First-principles data

crystal & space group & case & functional & remark & net magnetic moment of the simulation cell (spin only) [Bohr magnetons] & highest spin moment of any atom [Bohr magnetons] \\
\hline
Cs5CuBi2 & R-3m & neutral Bi vacancy, 32-atom cell & WC & doubtful & 0.500 & 0.019 \\